Calculated properties

SnPtTe4 (tin platinum telluride), (110) slab, about 11 Å thick ({100} on the underlying cubic axes), with Ti for the outermost Pt; DFT (PBEsol); IP 5.05 eV
Al6As5P in P31m, (10-10) surface, 18.1 Å film; hybrid DFT (HSE06); IP 5.81 eV
monoclinic zirconium(IV) oxide in P21/c, No. 14, (0 0 1) face, 10.6 Å film; HSE06@PBE; IP 8.36 eV
Ge4I5Br3, sheet; DFT (PBEsol) (remark: doubtful); IP 5.84 eV
trigonal InAl2N3 (indium aluminum nitride) in P3m1, No. 156, (11-20) face, 8.1 Å film; DFT (r2SCAN); IP 5.28 eV
NaHS, (100) film, about 11 Å thick (on the ordered crystal's own axes), with Li for the outermost Na; DFT (PBEsol); IP 5.72 eV
rhombohedral ordered In0.5Al0.5P0.5As0.5 in R3m, No. 160, (11-20) face, 6.2 Å film; DFT (PBEsol); IP 5.30 eV
BiSbTe3, neutral Sb antisite on the Bi site in a sheet, 35-atom cell; HSE03; IP 5.48 eV
monoclinic Al5InAs6 (aluminum indium arsenide) in Cm, No. 8, (0 1 0) face, 6.1 Å film; hybrid DFT (HSE06); IP 5.74 eV
LiInO2 in R-3m, (11-20) surface, 4.8 Å film; PBE0@PBE; IP 6.72 eV
monoclinic ordered Hf0.5Zr0.5SSe in Cm, No. 8, ultrathin sheet, 1 layer; DFT-LDA; IP 5.90 eV
monoclinic CdBiO2Br in P21/m, No. 11, (0 1 0) face, 8.4 Å film; PBE+D3(BJ); IP 6.28 eV